Calculated properties

| crystal | system | functional | remark | Sr Bader charge, transition-state configuration of migration [e] | transition-state total magnetic moment for migration [μB] | d_min(Sr–X), X = any atom, migration saddle point [Å] | transition-state strain energy of the glass matrix for migration [eV] |
|---|---|---|---|---|---|---|---|
| amorphous Ta2O5 with one added Sr atom | charge state q = +2, arithmetic mean over cells | r2SCAN meta-GGA | a learned potential made the glass | 1.63 | 0.0 | 2.33 | 2.91 |